Calculations on Cd3MgS6Zn2 [P3m1, trigonal] with PBEsol yield an electron effective mass of 0.16 m₀.

Calculations on O4TiZr [C2/m, monoclinic] (+3% axial strain in the [001] direction) with v2-sregTM (remark: doubtful) yield an electron effective mass of 3.54 m₀.

With PBEsol, we obtain for Ga2Na2SeTe3 [Fmm2, orthorhombic] (+2.4% (010) biaxial strain, out-of-plane dimension fixed) an electron effective mass of 0.25 m₀.

With r2SCAN, we obtain for potassium metathiosilicate [C2/m, monoclinic] an electron effective mass of 0.84 m₀.

With r2SCAN, we obtain for BiCa2OSbSr2 [I4mm, tetragonal] an electron effective mass of 0.21 m₀.

With HSE06, we obtain for Br5ClGeRb2 [I4mm, tetragonal] an electron effective mass of 0.44 m₀.

With PBEsol+D3(BJ), we obtain for GeInTe3 [R-3, rhombohedral] an electron effective mass of 0.08 m₀.

With rVV10, we obtain for HfTeHI [R3m] an electron effective mass of 0.50 m₀.

With HSE06, we obtain for AlGaTe3 [Pmm2, orthorhombic] an electron effective mass of 0.25 m₀.

With rev-vdW-DF2, we obtain for HfSSe5Sn2 [P3m1, trigonal] (+0.75% axial strain in the [1-100] direction) (remark: doubtful) an electron effective mass of 0.40 m₀.

With AM05, we obtain for barium zirconate [I4/mcm, tetragonal] (sheared by +6.75% between the [100] and [001] axes) an electron effective mass of 0.51 m₀.

With LDA, we obtain for Ag2BaO2 [I4_1/amd, tetragonal] an electron effective mass of 0.92 m₀.